{"compound": "CNTi₂", "space_group": "P4/mmm", "method": "SevenNet-l3i5 (machine-learned potential)", "elastic stiffness coefficient c44 [GPa]": 152.5}
{"compound": "Au₂O₃ (auric oxide)", "space_group": "Fdd2", "method": "PBEsol", "hole eff. mass (directional harmonic avg.) [m₀]": 2.043}
{"compound": "Pd2AuBi", "space_group": "Fm-3m", "method": "PET-OMAD-S (machine-learned potential)", "isotropic shear modulus μ (Hill approximation) [GPa]": 21.78, "Young's modulus (Voigt–Reuss–Hill average) [GPa]": 62.10, "elastic stiffness coefficient c11 [GPa]": 149.2, "elastic stiffness coefficient c12 [GPa]": 134.9, "elastic stiffness coefficient c44 [GPa]": 43.99, "Voigt-Reuss-Hill Poisson ratio ν_VRH": 0.426}
{"compound": "MgCu₃Cd₂O₆ (magnesium copper cadmium oxide)", "space_group": "P4mm", "system": "at 3 GPa", "method": "rev-vdW-DF2", "volume per atom [Å³/atom]": 12.1}